DFT results

Compound & Symmetry & System & Functional & Remark & Weakest principal silicon-29 hyperfine coupling [MHz] & ²⁹Si A-tensor principal component of second-largest magnitude [MHz] & Largest-magnitude principal component of A(²⁹Si) [MHz] \\
\hline
3C-SiC & F-43m & Cr on Si's site, 3C polytype, charge +1, spin 1/2, about D2d symmetry, nucleus: Si with 4 C at 1.88 to 1.92 Å, 3.09 Å from the atom with the most spin, mean of 4 alike & HSE06 & the isotropic part lacks core polarization & -2.58 & -4.63 & -5.50 \\
diamond cubic Si & Fd-3m & Au on Si's site next to interstitial Fe, charge 0, spin 3/2, about Cs symmetry, nucleus: Si with 4 Si at 2.34 to 2.35 Å, 4.74 Å from the atom with the most spin, mean of 2 alike & HSE06 & the isotropic part lacks core polarization & -4.67 & -4.84 & -8.00 \\